DFT results

We ran PBE on B3 BeTe and found that its εs is 8.6.

We ran PBE on cubic K₂SiF₆ (under biaxial strain of +3% in the (001) plane, other dimensions fixed) and found that its εs is 8.5.